Simulation summary

- H2O* dissociation to OH* + H* on Cl/Mo(110) with 5.3 Cl atoms/nm², A = 1.12 nm²: harmonic transition-state theory on optB88-vdW//rev-vdW-DF2 (remark: the same calculation in rev-vdW-DF2 missed its lab check on clean surfaces' barriers; any barrier to entering the layer is left out) log10 of the reactive sticking coefficient at 300 °C, neglecting site blocking by the layer -3.7